When gaseous HfCl3(O2CH) (name: trichloro(formato)hafnium) is calculated with binary-encounter-Bethe (BEB) theory on G0W0 levels//ωB97X-D3(BJ) (remark: not checked against measurements), the total electron impact ionisation cross-section at 12 eV is 0.0409 Å², the total electron impact ionisation cross-section at 15 eV is 2.05 Å², the total electron impact ionisation cross-section at 20 eV is 6.22 Å², the total electron impact ionisation cross-section at 30 eV is 12.1 Å², the total electron impact ionisation cross-section at 50 eV is 17.1 Å² and the total electron impact ionisation cross-section at 70 eV is 18.3 Å². We ran binary-encounter-Bethe (BEB) theory on Hartree-Fock orbitals with an ωB97M-V threshold on gaseous MoF5(hmds) (name: (bis(trimethylsilyl)amido)pentafluoromolybdenum) (remark: not checked against measurements) and found that its total electron impact ionisation cross-section at 12 eV is 0.192 Å², its total electron impact ionisation cross-section at 15 eV is 1.30 Å², its total electron impact ionisation cross-section at 20 eV is 6.67 Å², its total electron impact ionisation cross-section at 30 eV is 16.8 Å², its total electron impact ionisation cross-section at 50 eV is 26.6 Å² and its total electron impact ionisation cross-section at 70 eV is 29.6 Å². We ran binary-encounter-Bethe (BEB) theory on Hartree-Fock orbitals with an ωB97M-V threshold on gaseous POBr3 (name: tribromooxophosphorus) (remark: not checked against measurements) and found that its total electron impact ionisation cross-section at 12 eV is 0.249 Å² and its total electron impact ionisation cross-section at 15 eV is 1.98 Å². When gaseous Sc(SH)3 (name: tris(sulfanyl)scandium) is calculated with binary-encounter-Bethe (BEB) theory on G0W0 levels//ωB97X-D3(BJ) (remark: not checked against measurements), the total electron impact ionisation cross-section at 12 eV is 1.38 Å², the total electron impact ionisation cross-section at 15 eV is 4.14 Å², the total electron impact ionisation cross-section at 20 eV is 8.32 Å², the total electron impact ionisation cross-section at 30 eV is 13.3 Å², the total electron impact ionisation cross-section at 50 eV is 16.4 Å² and the total electron impact ionisation cross-section at 70 eV is 16.6 Å². When gaseous AsHBr2 (name: dibromoarsine) is calculated with binary-encounter-Bethe (BEB) theory on G0W0 levels//ωB97X-D3(BJ) (remark: not checked against measurements), the total electron impact ionisation cross-section at 12 eV is 0.814 Å², the total electron impact ionisation cross-section at 15 eV is 3.08 Å², the total electron impact ionisation cross-section at 20 eV is 6.48 Å², the total electron impact ionisation cross-section at 30 eV is 10.5 Å², the total electron impact ionisation cross-section at 50 eV is 13.0 Å² and the total electron impact ionisation cross-section at 70 eV is 13.0 Å².